Calculated properties

At the DFT-PBEsol level, AuIn3P2Te2 (#115) shows a mass per unit volume of 6.198 g/cm³, a nearest-neighbor distance averaged over all atoms of 2.615 Å, a lattice parameter along the a axis of 4.309 Å, a lattice parameter c of 12.38 Å and a mean Au-site bond distance (CN = 4) of 2.686 Å. At the HSE06+D3 level, In4Se5S3 (Cm) (Cm order with 40% unlike pairs) shows a mass per unit volume of 5.192 g/cm³, a nearest-neighbor distance averaged over all atoms of 2.461 Å, a lattice parameter along the a axis of 22.44 Å, a b of 3.849 Å, a lattice parameter c of 7.194 Å and an interaxial angle β in the conventional cell of 102.0 deg.